When AgPdAl3 [P3m1] is calculated with r²SCAN, the density of states within about 0.4 eV of the Fermi level is 0.188 states/eV per atom and the energy of mixing from Ag2Al3 and Pd2Al3 in the P-3m1 structure is -38.25 meV/atom.
We ran WC on Ta2AlC MAX phase [P63/mmc] and found that its density of states within about 0.4 eV of the Fermi level is 0.324 states/eV per atom.